First-principles data

The reaction BuCCH → C6H9* + H* (by C-H scission, opening one of the surface's Si-O bonds; BuCCH = 1-hexyne) on amorphous SiO2 with 4.1 OH per nm² (1.45 nm² cell, gas at 10 Pa) was studied in transition-state theory on rev-vdW-DF2//r²SCAN+rVV10 (remark: this method missed its lab check on sticking probabilities; a higher saddle may lie on the way; one patch of a glass that a learned potential made; the slab has a lower form; with estimated vibrations), where its log10 of the rate constant from the adsorbed state in s⁻¹ at 250 °C equals -7.4.